{"compound": "Ag2Cu5", "space_group": "I4/mmm", "system": "(100) surface, 6.9 Å film", "method": "HSE06 hybrid DFT", "WF [eV]": 4.1}
{"compound": "LaRhGa(100) slab", "space_group": "P4/nmm", "system": "film thickness 10.7 Å", "method": "r2SCAN+D3(BJ)+SOC", "WF [eV]": 3.2}
{"compound": "CaMgYZn(110) slab", "space_group": "P4mm", "system": "film thickness 7.6 Å", "method": "DFT (PBEsol)", "WF [eV]": 3.2}
{"compound": "ScPt2In", "system": "(110) film, about 7 Å thick", "method": "r2SCAN meta-GGA", "WF [eV]": 4.3}
{"compound": "Y₂InP(112̄0) slab", "space_group": "R3̄m", "system": "film thickness 3.9 Å", "method": "DFT (PBEsol)", "WF [eV]": 3.2}
{"compound": "HfWN(112̄0) slab", "space_group": "P3m1", "system": "film thickness 6.2 Å", "method": "r2SCAN+D3(BJ)", "WF [eV]": 3.3}
{"compound": "Y₅Ir₄In(110) slab", "space_group": "P4/mmm", "system": "film thickness 9.4 Å", "method": "rev-vdW-DF2", "WF [eV]": 3.8}
{"compound": "SrIr₂Si₂", "system": "(100)-oriented slab, around 8 Å in thickness, indices relative to the ordered structure's axes", "method": "DFT (PBEsol)", "WF [eV]": 3.8}